Calculated properties

[r2SCAN ΔSCF on r2SCAN+rVV10 geometries] (0001) face of wurtzite-structure ZnO after hydroxylation, carrying 5.6 OH bridges per nm², surface O atom (bonded to H and 2 Zn; accepting an H bond from O; 0.2 Å above the adsorbate-free surface's top heavy atom) beside intact adsorbed ClF3, 0.92 nm⁻² coverage (remark: its lab check passed, but had no case like this; the slab has an unscreened polarization field; partly dissociated, with a bond stretched by over 18%; the slab's own field lowers the top's lines by roughly 0.2 eV against the substrate's; at best metastable, as a reacted form is lower; a bond of the surface opens): O 1s core ionization energy (relative to the vacuum level of the surface with no adsorbate, calibrated using one experimental peak) = 534.83 eV, oxygen 1s core-electron binding energy shift (ΔCEBE) from the same level in the substrate = 1.56 eV, initial-state contribution to the O 1s core-level shift relative to the substrate peak = 0.49 eV
[HSE06 ΔSCF on r2SCAN+rVV10 geometries] clean monoclinic HfO2(001) surface, surface O atom (bonded to 2 Hf, and to N of the adsorbate; 0.3 Å below the adsorbate-free surface's top heavy atom) beside intact adsorbed N2O, 0.95 nm⁻² coverage (remark: its lab check passed, but had no case like this; the surface is metastable, as it has a lower form): O 1s core ionization energy (relative to the vacuum level of the surface with no adsorbate, calibrated using one experimental peak) = 538.09 eV, oxygen 1s core-electron binding energy shift (ΔCEBE) from the same level in the substrate = 2.04 eV
[r2SCAN ΔSCF on r2SCAN+rVV10 geometries] ZrO2(-111) (monoclinic, hydroxylated, bridging OH at 4.5 nm⁻²), surface O atom (bonded to 2 Zr, and to Si of the adsorbate; 0.1 Å below the adsorbate-free surface's top heavy atom) beside the adsorbed product of the step O-H* + SiH(NMe2)3 → O-SiH(NMe2)2* + HNMe2, 0.75 nm⁻² coverage (remark: its lab check passed, but had no case like this; the product may have lower forms): O 1s core ionization energy (relative to the vacuum level of the surface with no adsorbate, calibrated using one experimental peak) = 535.26 eV, oxygen 1s core-electron binding energy shift (ΔCEBE) from the same level in the substrate = 0.60 eV, initial-state contribution to the O 1s core-level shift relative to the substrate peak = -0.03 eV, O 1s final-state shift vs. the substrate line = 0.63 eV
[HSE06 ΔSCF on r2SCAN+rVV10 geometries] hydroxylated anatase TiO2(001) surface (4.7 terminal OH/nm²), O atom (in C11H19O2Ti; bonded to C and Ti) of the adsorbed product of the step O-Ti(C5Me5)(OMe)2* + H2O → O-Ti(C5Me5)(OH)(OMe)* + MeOH (earlier: Ti(C5Me5)(OMe)3 binds at O-H and loses OMe as MeOH), 0.78 nm⁻² coverage (remark: its lab check passed, but had no case like this; the real surface's full reconstruction is left out; the product may have lower forms): O 1s core ionization energy (relative to the vacuum level of the surface with no adsorbate, calibrated using one experimental peak) = 536.92 eV, oxygen 1s core-electron binding energy shift (ΔCEBE) from the same level in the substrate = 1.16 eV
[PBEsol ΔSCF on r2SCAN+rVV10 geometries] SiO2(101) (α-cristobalite, 4.9 Si–CH3 nm⁻²), O atom (in O4Ru; bonded to Ru; one of 2 alike) of reacted RuO4 (turned into CH3O4Ru (with CH3 from the slab, on Si)), 0.61 nm⁻² coverage (remark: its lab check passed, but had no case like this; other products may be lower; less sure, as electrons probably drifted into a level that the hole pulls down): O 1s core ionization energy (relative to the vacuum level of the surface with no adsorbate, calibrated using one experimental peak) = 536.93 eV, oxygen 1s core-electron binding energy shift (ΔCEBE) from the same level in the substrate = 0.14 eV
[r2SCAN ΔSCF on r2SCAN+rVV10 geometries] amorphous Al2O3 with 7.2 OH per nm², surface O atom (bonded to Al, and to Ti of the adsorbate; 0.1 Å below the adsorbate-free surface's top heavy atom) beside the adsorbed product of the step O-H* + TiCl4 → O-TiCl3* + HCl, coverage 0.90 per nm² (remark: its lab check passed, but had no case like this; one small patch, and a learned potential made the glass; the surface is metastable, as it has a lower form; the product may have lower forms): O 1s core ionization energy (relative to the vacuum level of the surface with no adsorbate, calibrated using one experimental peak) = 536.01 eV, oxygen 1s core-electron binding energy shift (ΔCEBE) from the same level in the substrate = -0.02 eV, initial-state contribution to the O 1s core-level shift relative to the substrate peak = 0.58 eV, O 1s final-state shift vs. the substrate line = -0.60 eV